r²SCAN, intrinsic part, bands filled at 300 K predicts that HfTa2N (hafnium tantalum nitride) [No. 129] has a r2SCAN spin Hall conductivity with spin polarization parallel to the spin current of 216 ħ/e S/cm and a r2SCAN SHC of -584 ħ/e S/cm.
r²SCAN, intrinsic part, bands filled at 300 K predicts that ThBiSb (thorium bismuth antimonide) [No. 62] has a r2SCAN spin Hall conductivity with spin polarization parallel to the spin current of 65 ħ/e S/cm and a r2SCAN SHC of 29 ħ/e S/cm.
r²SCAN, intrinsic part, bands filled at 300 K predicts that Pt5Al2O4 (platinum aluminum oxide) [No. 156] has a r2SCAN spin Hall conductivity with spin polarization parallel to the spin current of 1014 ħ/e S/cm and a r2SCAN SHC of 631 ħ/e S/cm.
r²SCAN, intrinsic part, bands filled at 300 K predicts that Ta8MoGa2Sn intermetallic [No. 15] has a r2SCAN spin Hall conductivity with spin polarization parallel to the spin current of 459 ħ/e S/cm and a r2SCAN SHC of -426 ħ/e S/cm.
r²SCAN, intrinsic part, bands filled at 300 K predicts that TaW2 intermetallic [No. 123] has a r2SCAN spin Hall conductivity with spin polarization parallel to the spin current of 17 ħ/e S/cm and a r2SCAN SHC of -819 ħ/e S/cm.